First-principles data

At the RPA@PBEsol//r2SCAN+rVV10 level, AlMe3 adsorbed on α-cristobalite SiO2(101) with 4.9 Si-CH3 per nm² (coverage 0.61 per nm², intact) (remark: not checked against measurements; counts from the monomer, though the vapour can be largely dimers) shows an adsorption energy (negative if bound) of -0.26 eV.

At the r2SCAN level, Mo-doped SnO₂ (P42/mnm, 4.17% of Sn sites substituted, 1.1×10²¹ cm⁻³) (periodic array of neutral dopants, at the undoped r2SCAN lattice, site symmetry mmm) (remark: not checked against measurements) shows a mean nearest-neighbor distance of Mo of 2.031 Å, a shortest nearest-neighbor distance of Mo of 2.004 Å, a longest nearest-neighbor distance of Mo of 2.044 Å, a displacement of Mo from the lattice site of 0.00 Å, a magnetic moment per dopant of 1.93 μB and a mean nearest-neighbor distance of the replaced atom in the undoped host of 2.064 Å.

At the r2SCAN with semicore states level, an O atom (bonded to 2 In, 1 Ga and 1 Zn at 2.07 to 2.25 Å) in amorphous mixed oxide of indium, gallium and zinc in the atomic proportions 1:4:1 (defect-free, quenched sample 1) (remark: such values missed their lab check; a learned potential made the glass) shows a quadrupole coupling C_Q of ¹⁷O of -1.64 MHz.

According to r2SCAN+rVV10, a single Ag adatom on free-standing monolayer h-BN containing a B monovacancy with its 3 edge atoms substituted by O (where it lands) (remark: this method missed its lab check) has a distance from the sheet's mid-plane of 2.28 Å.

According to r2SCAN+rVV10//rev-vdW-DF2, the Rh(111) surface reaction step RhCl(PF₃)₂(s) + AlH₂(s) → Rh(PF₃)₂(s) + AlH₂Cl(s), with (s) denoting an adsorbed surface species (remark: the same calculation in rev-vdW-DF2 missed its lab check; a bond is so stretched that an adsorbate may be little more than its pieces; the slab's lower magnetic state isn't used) has an activation barrier from the separately adsorbed reactants of 0.35 eV.

According to r2SCAN+rVV10, CH4 adsorbed on fluorinated rutile TiO2(110), with 5.2 terminal F and 5.2 bridging F per nm² (coverage 0.87 per nm², intact) (remark: not checked against measurements; depends on the slab's thickness; the surface is metastable, as it has a lower form) has an adsorption energy (negative if bound) of -0.13 eV.

According to ωB97X-D3(BJ), gaseous Ru(NMe2)2⁺ (doublet, cation of: bis(dimethylamido)ruthenium) has a Hirshfeld charge on the Ru atom of 0.65 e, a Hirshfeld charge on each dimethylamido ligand of 0.18 e, a Hirshfeld spin population on the Ru atom of 0.92 and a Hirshfeld spin population on each dimethylamido ligand of 0.04.

At the CCSD(T)//ωB97X-D3(BJ) level, BaI⁻ formation by electron attachment to gas-phase BaI₂ with loss of a neutral iodine atom (remark: not checked against measurements) shows a thermochemical threshold energy at 0 K of 2.53 eV.

At the r2SCAN level, an O atom (bonded to 1 In and 3 Zn; 3.87 Å from the defect) at interstitial H (charge -1; as a hydroxyl; nearest metals In at 2.6 Å, In at 2.6 Å, Zn at 2.7 Å, In at 2.7 Å and Zn at 2.7 Å) in a-InZnO (In:Zn = 1:1) (remark: not checked against measurements; a learned potential made the glass; the structure isn't a minimum in HSE06; it may ionize in a larger cell; metals trap two of the electrons, and in HSE06 such forms are almost never as stable as charge +1; includes a lasting rearrangement of the glass; without the cell's charged background, about 0.2 eV higher per unit of positive charge; with the core hole its sign may differ) shows an initial-state O 1s binding-energy shift (relative to its element's mean in the defect-free film) of -0.28 eV and an initial-state O 1s binding-energy shift (relative to the same atom without the defect) of -0.46 eV.

At the r2SCAN level, an O atom (bonded to 3 Ga; 3.11 Å from the defect) at an O vacancy holding two H (charge +2; as one H on metal and a hydroxyl; the missing O was bonded to 1 In and 2 Ga; nearest metals In at 2.0 Å, Ga at 2.2 Å, Ga at 2.2 Å, Ga at 3.2 Å and In at 3.3 Å) in a-InGaO (In:Ga = 1:1) (remark: not checked against measurements; a learned potential made the glass; the structure isn't a minimum in HSE06; without the cell's charged background, about 0.2 eV higher per unit of positive charge; with the core hole its sign may differ) shows an initial-state O 1s binding-energy shift (relative to its element's mean in the defect-free film) of 0.38 eV and an initial-state O 1s binding-energy shift (relative to the same atom without the defect) of 0.02 eV.

According to rev-vdW-DF2, the reaction Ru(tmm)(CO)3* → Ru(CO)3* + tmm* on Ru(0001) precovered with 10.1 O per nm² (1.59 nm² cell, tmm: trimethylenemethane) (remark: this method missed its lab check on clean surfaces' barriers; the barrier may be far too high, as the path may not begin at the reactant's lowest pose; DFT didn't follow the whole path; the clean surface's value is doubtful; it binds differently on the clean surface) has an energy of the transition state less that on the clean surface, both relative to the gas of 3.30 eV.

At the r2SCAN+rVV10 level, BuNH2 adsorbed on amorphous Si2N2O with 1.7 NH2, 3.4 OH and 3.4 NH per nm² (coverage 0.85 per nm², intact) (remark: one small patch, and a learned potential made the glass; the surface is metastable, as it has a lower form) shows a net Bader charge on the adsorbate of 0.11 e and a vacuum level shift on adsorption of -0.21 eV.

At the scalar-relativistic MP2 level, a neutral F atom interacting with a neutral Se atom in vacuum (lowest electronic state found, relative to the separate atoms) (remark: not checked against measurements) shows an interaction energy (1 Å apart) of 38.63 eV, an interaction energy (1.1 Å apart) of 19.98 eV, an interaction energy (1.2 Å apart) of 9.202 eV, an interaction energy (1.3 Å apart) of 3.027 eV, an interaction energy (1.4 Å apart) of -0.444 eV and an interaction energy (1.5 Å apart) of -2.309 eV.

At the rev-vdW-DF2 level, the band of the twist of BH2 bonded to Ge and Si (one mode per cell) at the reacting site after the step BH3(g) → BH2* + H* (at the two atoms of one dimer (bare Si and bare Ge)) on otherwise H-covered Si(001)-2×1 (2.4 nm² cell) (remark: not checked against measurements; the product may have lower forms) shows an infrared intensity (per cell, field normal to the surface) of 0.0 km/mol.

At the RPBE level, a pseudomorphic Rh overlayer on clean TiC(100) (remark: the same calculation in r2SCAN+rVV10 missed its lab check on wetting) shows an energy per atom to add monolayer 1 from the unstrained bulk metal (negative if it wets) of 0.34 eV, an energy per atom to add monolayer 2 from the unstrained bulk metal of 0.32 eV, an energy per atom to add monolayer 3 from the unstrained bulk metal of 0.16 eV, a change in surface energy from the first monolayer, against the bulk metal of 0.59 J/m² and a binding energy per atom of the first monolayer against free atoms (positive if bound) of 4.64 eV.

At the B2GP-PLYP-D3(BJ)//ωB97X-D3(BJ) level, the gas-phase dissociation Ru(CO)4(NMe3) → Ru(CO)3(NMe3) + CO (remark: not checked against measurements) shows a bond dissociation energy at 0 K of 1.18 eV.

According to BEEF-vdW on rescaled rev-vdW-DF2 geometries, As_Si in TiSi(210) (Si/Ti-terminated, site depth 0.7 Å) (axes b < c < a) (remark: the same calculation in rev-vdW-DF2 missed its lab check on pure metals) has a substitution energy (As taken from gaseous AsH3 minus 3/2 H2, Si returned to solid Si) of -0.93 eV and a segregation energy (from the like site 5.0 Å deep, negative if this site is favored) of -0.62 eV.

At the r2SCAN+rVV10 level, acetone adsorbed on bare Mo(110) (coverage 0.89 per nm², intact) shows a net Bader charge on the adsorbate of -0.93 e and a work function change on adsorption of -0.58 eV.

At the r2SCAN level, an O atom (bonded to 1 In and 2 Ga; 2.94 Å from the defect) at interstitial H (charge -1; as H on metal; nearest metals Zn at 1.8 Å, In at 1.9 Å, Ga at 2.7 Å, In at 3.2 Å and Ga at 3.2 Å) in amorphous mixed oxide of indium, gallium and zinc in the atomic proportions 1:3:2 (remark: not checked against measurements; a learned potential made the glass; usually not the lowest form at this charge; without the cell's charged background, about 0.2 eV higher per unit of positive charge; with the core hole its sign may differ) shows an initial-state O 1s binding-energy shift (relative to its element's mean in the defect-free film) of 0.31 eV and an initial-state O 1s binding-energy shift (relative to the same atom without the defect) of -0.12 eV.

At the RPBE//rev-vdW-DF2 level, the surface step H₂O* + I* → HI* + OH* on the Al/Ir-terminated (110) face of IrAl (remark: the saddle is mainly another motion than the bond's breaking) shows an activation barrier from the separately adsorbed reactants of 1.45 eV.

According to r2SCAN + Boltzmann transport, NiAs-type BiPt (remark: this method missed its lab check) has an electron mean free path at 295 K, as ρλ over the phonon-limited resistivity (along a) of 8.83 nm, an electron mean free path at 295 K, as ρλ over the phonon-limited resistivity (along c) of 8.28 nm, a current-weighted electron mean free path at 295 K (along a) of 9.20 nm and a current-weighted electron mean free path at 295 K (along c) of 9.38 nm.

At the PBEsol on r2SCAN geometries level, Mo on Ir's site at the top of the slip by 1/6[11-2] on (111) in Ir in Fm-3m (remark: not checked against measurements) shows a segregation energy (on the site nearest the fault plane, negative if bound) of 0.053 eV and a segregation energy (on the lowest site near the fault, negative if bound) of -0.151 eV.

At the r2SCAN+rVV10 level, an inhibitor layer of pinacolborane (bound by HBpin → BC6H12O2* + ½ H2) on bare W(110) slab (1.48 nm² cell) (remark: this method missed its lab check on layers' densities and losses; this form may be reached only by further steps) shows a saturation coverage (until sites run out or further molecules gain over 1.9 eV less than the first) of 2.7 molecules per nm².

At the PBE0-D3(BJ)//ωB97X-D3(BJ) level, the gas-phase dissociative electron attachment e⁻ + Ge(OH)(Me-amd) → Ge(OH)⁻ + Me-amd (Me-amd: N,N'-dimethylacetamidinato) (remark: not checked against measurements) shows a thermochemical threshold energy at 0 K of 2.93 eV.

At the rev-vdW-DF2 level, the reaction Cu(hfac)(vtms)(g) + 3/2 [AlCl3]2(g) + 7/2 H2(g) → CuAl2(s) + Al(hfac)Cl2(g) + vtms(g) + 7 HCl(g) (hfac: hexafluoroacetylacetonate, vtms: vinyltrimethylsilane, SiC5H12) (remark: this method missed its lab check, putting depositions too far uphill) shows an electronic reaction energy of 6.42 eV, a reaction free energy with each gas at 1 bar (200 °C) of 4.12 eV, a reaction free energy with each gas at 1 bar (300 °C) of 3.65 eV and a reaction free energy with each gas at 1 bar (400 °C) of 3.20 eV.

At the RPBE//rev-vdW-DF2 level, the (213) face of Al₃Nb in I4/mmm, No. 139 (outer planes as cut: Nb/Al/Al/Al at depths of 0.0/0.4/0.7/1.1 Å, axes: 3.8 × 3.8 × 8.6 Å) (remark: not checked against measurements) shows a work function of 3.69 eV.

At the rev-vdW-DF2 level, CH₃C(CH)CH₂* on Al/Ni-terminated NiAl(110) shows a shortest bond from adsorbate C to surface Al of 2.00 Å, a shortest bond from adsorbate C to surface Ni of 2.07 Å and a longest C-C bond length within the adsorbate of 1.51 Å.

According to r2SCAN-D4//ωB97X-D3(BJ), bond scission in a free TaO₂(OH) molecule to form TaO₂ and OH (remark: not checked against measurements) has a bond dissociation energy at 0 K of 4.86 eV.

According to PBEsol, polar o-HfO₂ co-doped with cation-site V (6.25%) and anion-site N (3.12%) (stress-free, one quasi-random Hf30V2O62N2 cell, single domain, axis 1 the long one and 3 along the polarization as counted from fluorite) (remark: not checked against measurements) has a piezoelectric constant e33 of -1.78 C/m², a piezoelectric constant e31 of -2.87 C/m², a piezoelectric constant e32 of -2.08 C/m², a piezoelectric constant e15 of -0.57 C/m² and a piezoelectric constant e24 of 0.55 C/m².

According to rev-vdW-DF2, Sc(Me-amd) adsorbed on Sc/Si-terminated ScSi(010) (axes c < a < b) (Me-amd: N,N'-dimethylacetamidinate) (remark: this method missed its lab check; the program warned about an electronic state) has a formation energy (against Sc(s), CH4(g), NH3(g) and H2(g)) of 2.38 eV.

According to PBE0-D3(BJ)//ωB97X-D3(BJ), the gas-phase dissociative ionization e⁻ + GeMe3(OPh) → GeMe2(OPh) + CH3⁺ + 2 e⁻ (remark: not checked against measurements) has a thermochemical threshold energy at 0 K of 13.30 eV.

At the r2SCAN+rVV10 level, NH2 adsorbed on hydroxylated wurtzite ZnO(0001), with 5.6 bridging OH per nm² (coverage 0.92 per nm², intact) (remark: not checked against measurements; the gap nearly closes, so it's sensitive to the cell and method; the slab has an unscreened polarization field) shows an adsorption energy (negative if bound) of -0.93 eV.